## HfAuCuAl [No. 216]
r²SCAN results
formation energy per atom: -0.42 eV/atom